Simulation summary

Q: What does MACE-MPA-0 (machine-learned potential) give for the Si_C defect (site 1 of 6) in Ta2Mo3CrC6 (P3m1) (1/24 substitution)?
A: The substitutional energy is 2.12 eV.

Q: What does HSE03 give for the (100) TiAl3N4 surface (I4/mmm) (8.2 Å thick layer)?
A: The DOS within ~0.2 eV of EF is 0.245 states/eV per atom.

Q: What does rev-vdW-DF2 give for Sn3SSe5 (P31m)?
A: The elastic constant C33 is 28.33 GPa, the elastic constant C44 is 9.80 GPa and the ν_VRH is 0.260.

Q: What does SOGGA11 give for CaNi4Sb2 (P42/mnm)?
A: The DOS within ~0.4 eV of EF is 0.929 states/eV per atom.